crystal	case	theory	remark	result
C$_6$H$_6$ adsorbate on a Si/Ti-terminated (131) slab of C54-type TiSi$_2$ (bulk axes a < b < c)	-	rev-vdW-DF2	this method missed its lab check	E$_{ads}$ (negative if bound) -1.46 eV; E$_f$ (vs. CH$_4$(g), H$_2$(g)) 4.90 eV
SiH2(NEt2)2 adsorbed on Ge(100)-(2×1), with one OH and one H on each dimer, and every OH on the same side of the row	molecularly adsorbed at 0.39 per nm²	ωB97M-V//r²SCAN+rVV10	not checked against measurements; at best metastable, as a reacted form is lower in r2SCAN+rVV10	adsorption energy E$_{ads}$ (negative = exothermic) -0.87 eV
Si3H8 adsorbed on Si-terminated tetragonal MoSi2(112) precovered with 14.5 F per nm²	1.24 nm² cell	r²SCAN+rVV10//rev-vdW-DF2	the same calculation in rev-vdW-DF2 missed its lab check on clean surfaces; the surface itself rearranges; the layer rearranges into a lower form than its reference; may include a further rebuilding of the surface	E$_{ads}$ (negative if bound) -0.61 eV; change in adsorption energy relative to the clean surface (positive = weaker binding) -0.08 eV
Si(OEt)4 adsorbed on bare In0.5Ga0.5As(110)	coverage 0.51 per nm², intact	ωB97M-V//r²SCAN+rVV10	the same calculation in r2SCAN+rVV10 missed its lab check; the alloy is an ordered stand-in	adsorption energy E$_{ads}$ (negative = exothermic) -1.66 eV
NF$_3$ on α-cristobalite SiO$_2$ (101) with 4.9 F per square nanometre	molecularly adsorbed at 0.61 per nm²	RPBE-D3//r²SCAN+rVV10	not checked against measurements	adsorption energy E$_{ads}$ (negative = exothermic) -0.09 eV
Ru(acac)2(CO)2 adsorbed on Ru(0001) precovered with 13.2 Al per nm²	1.59 nm² cell, acac: acetylacetonate	optB88-vdW//rev-vdW-DF2	the same calculation in rev-vdW-DF2 missed its lab check on clean surfaces; the surface itself rearranges; the search may have missed a lower arrangement of the layer	E$_{ads}$ (negative if bound) -3.70 eV
SiH(CH3)3 adsorbed on Mo(110) precovered with 10.7 Si per nm²	1.12 nm² cell	optB88-vdW//rev-vdW-DF2	the same calculation in rev-vdW-DF2 missed its lab check on clean surfaces	E$_{ads}$ (negative if bound) -0.57 eV
O$_3$ adsorbate on a bare m-ZrO$_2$(001) slab	molecularly adsorbed at 0.93 per nm²	ωB97M-V//r²SCAN+rVV10	the surface is metastable, as it has a lower form; at best metastable, as a reacted form is lower in r2SCAN+rVV10; a bond of the surface opens	adsorption energy E$_{ads}$ (negative = exothermic) -2.00 eV
Si-terminated PtSi(011) (axes b < a < c) precovered with 3.8 CH$_3$ per nm² with adsorbed atomic I	slab area 1.58 × 10⁻¹⁴ cm² per cell	optB88-vdW//rev-vdW-DF2	the same calculation in rev-vdW-DF2 missed its lab check on clean surfaces	E$_{ads}$ (negative if bound) -2.84 eV; change in adsorption energy relative to the clean surface (positive = weaker binding) -0.12 eV
SiH2(NEt2)2 adsorbed on hydroxylated β-Ga2O3(010), with 5.8 terminal OH and 5.8 bridging OH per nm²	molecularly adsorbed at 0.49 per nm²	RPBE-D3//r²SCAN+rVV10	not checked against measurements; at best metastable, as a reacted form is lower in r2SCAN+rVV10	adsorption energy E$_{ads}$ (negative = exothermic) -0.94 eV
SiHMe3 adsorbed on Si(111), with one Cl on each top Si atom	coverage 0.87 per nm², intact	HSE06-D3//r²SCAN+rVV10	not checked against measurements	adsorption energy E$_{ads}$ (negative = exothermic) -0.34 eV
F-precovered (14.5 atoms/nm²) Si termination of tetragonal WSi$_2$(112) with one Cl adatom added	slab area 1.24 × 10⁻¹⁴ cm² per cell	RPBE//rev-vdW-DF2	the same calculation in rev-vdW-DF2 missed its lab check on clean surfaces; the surface itself rearranges; the layer rearranges into a lower form than its reference; the layer has a lower arrangement that the search missed; may include a further rebuilding of the surface	E$_{ads}$ (negative if bound) -2.06 eV
RuCp2 adsorbed on β-Si3N4(10-10) with 4.5 NH2 and 4.5 NH per nm²	molecularly adsorbed at 0.76 per nm²	ωB97M-V//r²SCAN+rVV10	not checked against measurements	adsorption energy E$_{ads}$ (negative = exothermic) -1.00 eV
TaCl$_5$ on chlorinated monoclinic HfO$_2$(-111) with 2.3 terminal and 6.9 bridging Cl per nm²	molecularly adsorbed at 0.76 per nm²	r²SCAN+rVV10	not checked against measurements	adsorption energy E$_{ads}$ (negative = exothermic) -0.68 eV
CH3 adsorbed on Rh(111) precovered with 1.3 hfac per nm²	1.57 nm² cell, hfac: hexafluoroacetylacetonate	RPBE//rev-vdW-DF2	the same calculation in rev-vdW-DF2 missed its lab check on clean surfaces	E$_{ads}$ (negative if bound) -1.51 eV
Co(CH$_2$CHCH$_2$)(CO)$_3$(ads) on CoSi$_2$(111) with Si termination and a precoverage of 16.1 Si/nm²	slab area 1.49 × 10⁻¹⁴ cm² per cell	RPBE//rev-vdW-DF2	the same calculation in rev-vdW-DF2 missed its lab check on clean surfaces	E$_{ads}$ (negative if bound) -0.05 eV
SiHMe3 adsorbed on hydroxylated bixbyite Y2O3(111), with 3.1 bridging OH per nm²	coverage 0.52 per nm², intact	RPBE-D3//r²SCAN+rVV10	not checked against measurements; at best metastable, as a reacted form is lower in r2SCAN+rVV10	adsorption energy E$_{ads}$ (negative = exothermic) -0.68 eV
W(NtBu)2(NMe2)2 adsorbed on W(110), with half a layer of O in threefold hollows (2×1)	molecularly adsorbed at 0.59 per nm²	rev-vdW-DF2	not checked against measurements	adsorption energy E$_{ads}$ (negative = exothermic) -1.68 eV
Al(CH$_3$)$_2$Cl on hfac-precovered (2.2 nm⁻²) Al-terminated θ-CuAl$_2$(001)	1.83 nm² cell, hfac: hexafluoroacetylacetonate	optB88-vdW//rev-vdW-DF2	the same calculation in rev-vdW-DF2 missed its lab check on clean surfaces; the layer rearranges into a lower form than its reference; the layer has a lower arrangement that the search missed; the search may have missed a lower arrangement of the layer	E$_{ads}$ (negative if bound) -1.11 eV
CH3NCH2 adsorbed on Si-terminated Mo3Si(110) precovered with 17.7 Si per nm²	1.35 nm² cell	rev-vdW-DF2	this method missed its lab check on clean surfaces; the search may have missed a lower arrangement of the layer	E$_{ads}$ (negative if bound) -2.07 eV; change in adsorption energy relative to the clean surface (positive = weaker binding) -0.39 eV
SiH$_3$Cl on the Si-terminated (10-12) surface of TaSi$_2$ precovered with 9.2 Cl/nm²	slab area 1.53 × 10⁻¹⁴ cm² per cell	optB88-vdW//rev-vdW-DF2	the same calculation in rev-vdW-DF2 missed its lab check on clean surfaces; the surface itself rearranges; the layer rearranges into a lower form than its reference; may include a further rebuilding of the surface; the layer is metastable	E$_{ads}$ (negative if bound) -0.36 eV
WF6 adsorbed on bare 4H-SiC(11-20)	coverage 0.93 per nm², intact	RPBE-D3//r²SCAN+rVV10	the same calculation in r2SCAN+rVV10 missed its lab check; partly dissociated, with a bond stretched by over 18%; the gap nearly closes, so it's sensitive to the cell and method; at best metastable, as a reacted form is lower in r2SCAN+rVV10	adsorption energy E$_{ads}$ (negative = exothermic) -2.14 eV
SiH4 adsorbed on Si-terminated NiSi2(111) precovered with 1.7 PF3 per nm²	1.15 nm² cell	optB88-vdW//rev-vdW-DF2	the same calculation in rev-vdW-DF2 missed its lab check on clean surfaces	E$_{ads}$ (negative if bound) -0.31 eV; change in adsorption energy relative to the clean surface (positive = weaker binding) -0.05 eV
tmeda adsorbed on Al-terminated NiAl(100)	tmeda: tetramethylethylenediamine	optB88-vdW//rev-vdW-DF2	the same calculation in rev-vdW-DF2 missed its lab check	E$_{ads}$ (negative if bound) -1.83 eV; energy of formation from CH$_4$(g), NH$_3$(g) and H$_2$(g) 3.89 eV